First-principles data

crystal & symmetry & system & method & remark & result \\
\hline
Si2ON2 & No. 36 & Al substituting for Si & DFT (r2SCAN) & - & Bader charge of the Al atom (defect charge -1) 2.55 e \\
surface site with coordination number 5 on α-AlF3(01-12) & - & top Al atom (originally bonded to 5 F) carrying 3 CH3 (the surface has 3 F fewer), 1.92 nm² cell & r2SCAN+rVV10 & a state may be metastable; includes a rearrangement of the surface & Bader charge of the Al atom 2.46 e; total Bader charge of the ligands -2.31 e; outward displacement of the Al atom 2.44 Å; length of the Al atom's shortest bond to the surface 1.78 Å; number of the Al atom's remaining bonds to the surface 1 \\
Al-for-Ti substitution in a monoclinic HfO2(010) stack with TiN(001) electrodes on both sides & - & in the electrode's outer plane at interface 1, at a site bonded to 5 N + 1 O, 9.4×10¹³ per cm² & LAK & one site in one model & Bader charge of the Al atom 2.55 e \\
tetragonal BaTiO3 & - & Al substituting for Ba & DFT (r2SCAN) & the perfect host is probably unstable at 0 K & Bader charge of the Al atom (defect charge +1) 2.55 e \\
F-terminated α-Al2O3(0001) (10.2 F/nm²) & - & top Al atom (originally bonded to 3 F and 3 O) carrying 3 hfac (the surface has 3 F fewer), in a rebuilt form of the surface, 1.37 nm² cell & r2SCAN+rVV10 & a state may be metastable; crowded by its periodic images; the starting site has a lower form; the surface has many rebuilt forms, and lower ones may exist & Bader charge of the Al atom 2.62 e; total Bader charge of the ligands -2.61 e; outward displacement of the Al atom 2.48 Å; length of the Al atom's shortest bond to the surface 1.76 Å; number of the Al atom's remaining bonds to the surface 1 \\
Ti site occupied by Al in a stack of amorphous Al2O3 between two TiN(001) contacts & - & in the electrode's outer plane at interface 1, at a site bonded to 5 N + 1 O, 8.6×10¹³ per cm² & LAK & one site in one model & Bader charge of the Al atom 2.55 e \\
zinc-blende InSb & F-43m & interstitial Al & r2SCAN+rVV10 & - & Bader charge of the Al atom (defect charge +1) 0.79 e \\
GaN (0001) growth surface, 2×2, with N adatoms and H surface coverage & - & neutral Al atom on Ga's site, 1.05 nm² cell & r2SCAN+rVV10 & - & Bader charge of the Al atom (in the top atomic layer (a covered site)) 2.46 e; Bader charge of the Al atom (in the top atomic layer (a site that bears an adatom)) 2.47 e; Bader charge of the Al atom (in the third atomic layer) 2.50 e; Bader charge of the Al atom (in the fifth atomic layer) 2.50 e \\
amorphous AlOF & - & top Al atom (originally bonded to 4 F and 2 O) carrying 2 OCH3 (the surface has 2 F fewer), in a rebuilt form of the surface, 1.39 nm² cell & r2SCAN+rVV10 & one site of one small amorphous model & Bader charge of the Al atom 2.61 e; total Bader charge of the ligands -1.71 e; outward displacement of the Al atom -0.12 Å; length of the Al atom's shortest bond to the surface 1.82 Å; number of the Al atom's remaining bonds to the surface 3 \\
cubic diamond (C) & - & substitutional Al & DFT (r2SCAN) & - & Bader charge of the Al atom (defect charge +1) 2.41 e; Bader charge of the Al atom (defect charge 0) 2.42 e; Bader charge of the Al atom (defect charge -1) 2.42 e \\
β-MoSi2 & - & interstitial Al & DFT (r2SCAN) & the guest may have taken a host atom's site; may be far off, from a poor partition & Bader charge of the Al atom (defect charge +3) 2.03 e; Bader charge of the Al atom (defect charge +2) 2.02 e; Bader charge of the Al atom (defect charge +1) 2.03 e \\
Al on W's site in a stack of orthorhombic Hf0.5Zr0.5O2 between W(001) electrodes with 6.0 more O per nm² & - & in the electrode's outer plane at interface 1, at a site bonded to 2 O + 6 W, 7.5×10¹³ per cm² & hybrid DFT (HSE06) & one site in one model & Bader charge of the Al atom 2.19 e \\